Computed values

Q: What does r2SCAN+rVV10 give for Fm-3m RbBr(110) grown on Pnma Sb2Se3(100)?
A: The work of separation is 0.188 J/m2, the smallest cross-interface atomic separation is 3.26 angstrom and the interface dipole Δ is -0.422 eV.

Task: estimate the r2SCAN+rVV10 result for R-3m SrSn2As2(0001) on Pnma YScO3(110) (remark: this method failed a lab check: work of separation).
Answer: work of separation 0.463 J/m2

Task: estimate the r2SCAN+rVV10 result for Fm-3m Co2MnAl(110) on Im-3m W(110).
Answer: work of separation 5.49 J/m2, smallest cross-interface atomic separation 2.48 angstrom and work function difference (film minus the substrate) -0.00183 eV

Q: What does r2SCAN+rVV10 give for P4132 Ta3Al2C(100) on Pm-3m MgPd(100)?
A: The work of separation is 4.45 J/m2, the smallest cross-interface atomic separation is 2.09 angstrom and the work function difference (film minus the substrate) is -0.263 eV.